HfSiO4 (I41/amd, no. 141), v_Hf defect, net spin 1 μB at charge +1 and 0 μB at charge 0 by r2SCAN (remark: such energies were too low in their lab check) => vertical emission energy for radiative capture of an electron by the defect in charge state +1 4.58 eV, vertical optical ionization energy, hole to the valence band, initial charge state +1 1.42 eV